We ran r2SCAN+U on AgCuPuO5 (C2/c) and found that its zz component of the Ag electric-field-gradient tensor in its principal axis system is 11.6 ×10²¹ V/m², its EFG asymmetry parameter η at the Ag site is 0.78, its zz component of the Cu electric-field-gradient tensor in its principal axis system is -15.3 ×10²¹ V/m², its EFG asymmetry parameter η at the Cu site is 0.04, its modulus of the copper nuclear quadrupole coupling e²Qq/h is 81.4 MHz and its max. NQR freq. (Cu) is 40.7 MHz.
When ZnTiF6·6H2O (R-3) is calculated with r2SCAN+rVV10, the zz component of the F electric-field-gradient tensor in its principal axis system is 4.18 ×10²¹ V/m² and the EFG asymmetry parameter η at the F site is 0.50.
When NbMn2B4 (Immm) is calculated with r2SCAN, the zz component of the Nb electric-field-gradient tensor in its principal axis system is -4.00 ×10²¹ V/m², the EFG asymmetry parameter η at the Nb site is 0.69, the modulus of the niobium nuclear quadrupole coupling e²Qq/h is 30.9 MHz, the max. NQR freq. (Nb) is 4.95 MHz, the zz component of the Mn electric-field-gradient tensor in its principal axis system is -2.76 ×10²¹ V/m² and the EFG asymmetry parameter η at the Mn site is 0.45.
When TiV5Pd2 (P-4m2) is calculated with r2SCAN, the zz component of the Ti electric-field-gradient tensor in its principal axis system is 3.06 ×10²¹ V/m², the EFG asymmetry parameter η at the Ti site is 0.01, the modulus of the titanium nuclear quadrupole coupling e²Qq/h is 18.2 MHz, the max. NQR freq. (Ti) is 3.91 MHz, the zz component of the Pd electric-field-gradient tensor in its principal axis system is 0.95 ×10²¹ V/m² and the EFG asymmetry parameter η at the Pd site is 0.04.
We ran r2SCAN on LuMg2Cr3S8 (R-3m) and found that its zz component of the Lu electric-field-gradient tensor in its principal axis system is -7.87 ×10²¹ V/m², its EFG asymmetry parameter η at the Lu site is 0.00, its modulus of the lutetium nuclear quadrupole coupling e²Qq/h is 664 MHz, its max. NQR freq. (Lu) is 142 MHz, its zz component of the Mg electric-field-gradient tensor in its principal axis system is -0.184 ×10²¹ V/m² and its EFG asymmetry parameter η at the Mg site is 0.00.
We ran r2SCAN on Hf4AlGe (P4/mcc) and found that its zz component of the Hf electric-field-gradient tensor in its principal axis system is -8.26 ×10²¹ V/m², its EFG asymmetry parameter η at the Hf site is 0.77, its modulus of the hafnium nuclear quadrupole coupling e²Qq/h is 673 MHz, its max. NQR freq. (Hf) is 135 MHz, its zz component of the Al electric-field-gradient tensor in its principal axis system is 1.33 ×10²¹ V/m² and its EFG asymmetry parameter η at the Al site is 0.00.
We ran r2SCAN on CaO2 (Cmcm) and found that its zz component of the Ca electric-field-gradient tensor in its principal axis system is 1.24 ×10²¹ V/m², its EFG asymmetry parameter η at the Ca site is 0.77, its modulus of the calcium nuclear quadrupole coupling e²Qq/h is 1.22 MHz, its max. NQR freq. (Ca) is 0.245 MHz, its zz component of the O electric-field-gradient tensor in its principal axis system is 30.1 ×10²¹ V/m² and its EFG asymmetry parameter η at the O site is 0.04.
We ran r2SCAN on Sc3Ru3GeP2 (P-62m) and found that its zz component of the P electric-field-gradient tensor in its principal axis system is -3.22 ×10²¹ V/m² and its EFG asymmetry parameter η at the P site is 0.00.
When Sr2Mg3Zn4Al (P-4m2) is calculated with r2SCAN, the zz component of the Sr electric-field-gradient tensor in its principal axis system is 1.14 ×10²¹ V/m², the EFG asymmetry parameter η at the Sr site is 0.81, the modulus of the strontium nuclear quadrupole coupling e²Qq/h is 8.39 MHz, the max. NQR freq. (Sr) is 1.32 MHz, the zz component of the Al electric-field-gradient tensor in its principal axis system is 0.49 ×10²¹ V/m² and the EFG asymmetry parameter η at the Al site is 0.00.
We ran r2SCAN on Ca6In2ON (Fm-3m) and found that its zz component of the Ca electric-field-gradient tensor in its principal axis system is -5.70 ×10²¹ V/m², its EFG asymmetry parameter η at the Ca site is 0.00, its modulus of the calcium nuclear quadrupole coupling e²Qq/h is 5.62 MHz, its max. NQR freq. (Ca) is 1.20 MHz, its zz component of the In electric-field-gradient tensor in its principal axis system is 0.00 ×10²¹ V/m² and its zz component of the O electric-field-gradient tensor in its principal axis system is 0.00 ×10²¹ V/m².
When Co2Ni3Cu (P4/mmm) is calculated with r2SCAN, the zz component of the Co electric-field-gradient tensor in its principal axis system is -1.45 ×10²¹ V/m², the EFG asymmetry parameter η at the Co site is 0.00, the modulus of the cobalt nuclear quadrupole coupling e²Qq/h is 14.7 MHz, the max. NQR freq. (Co) is 3.15 MHz, the zz component of the Cu electric-field-gradient tensor in its principal axis system is 0.73 ×10²¹ V/m² and the EFG asymmetry parameter η at the Cu site is 0.00.
We ran r2SCAN on Mn4FeC2 (C2) and found that its zz component of the Fe electric-field-gradient tensor in its principal axis system is -2.42 ×10²¹ V/m² and its EFG asymmetry parameter η at the Fe site is 0.92.
When Mg6ZnCrO8 (P4/mmm) is calculated with r2SCAN+U, the zz component of the Zn electric-field-gradient tensor in its principal axis system is -0.77 ×10²¹ V/m², the EFG asymmetry parameter η at the Zn site is 0.00, the modulus of the zinc nuclear quadrupole coupling e²Qq/h is 2.28 MHz and the max. NQR freq. (Zn) is 0.684 MHz.
When BaMgIrO6 (P312) is calculated with r2SCAN, the zz component of the Ba electric-field-gradient tensor in its principal axis system is -1.54 ×10²¹ V/m², the EFG asymmetry parameter η at the Ba site is 0.24, the modulus of the barium nuclear quadrupole coupling e²Qq/h is 8.79 MHz, the max. NQR freq. (Ba) is 4.44 MHz, the zz component of the Mg electric-field-gradient tensor in its principal axis system is 0.25 ×10²¹ V/m² and the EFG asymmetry parameter η at the Mg site is 0.28.
When BaSrAu (P3m1) is calculated with r2SCAN+rVV10, the zz component of the Ba electric-field-gradient tensor in its principal axis system is -1.31 ×10²¹ V/m², the EFG asymmetry parameter η at the Ba site is 0.00, the modulus of the barium nuclear quadrupole coupling e²Qq/h is 7.48 MHz, the max. NQR freq. (Ba) is 3.74 MHz, the zz component of the Sr electric-field-gradient tensor in its principal axis system is 0.89 ×10²¹ V/m² and the EFG asymmetry parameter η at the Sr site is 0.00.
When NiIr2Zn3 (Cmmm) is calculated with r2SCAN, the zz component of the Ni electric-field-gradient tensor in its principal axis system is 1.14 ×10²¹ V/m², the EFG asymmetry parameter η at the Ni site is 0.87, the modulus of the nickel nuclear quadrupole coupling e²Qq/h is 4.48 MHz and the max. NQR freq. (Ni) is 2.51 MHz.